DFT results

a free-standing (001) film of 10 cation layers cut from rutile (P42/mnm) TiO2, 2×2 cell, with 12 H2O taken up on each face per 84 Å² cell; PBEsol on r2SCAN+rVV10 geometries (remark: not checked against measurements; these methods wrongly put other TiO2 phases below rutile); energy relative to the bulk rutile (P42/mnm) phase and free H2O at 0 K: -243.9 meV per cation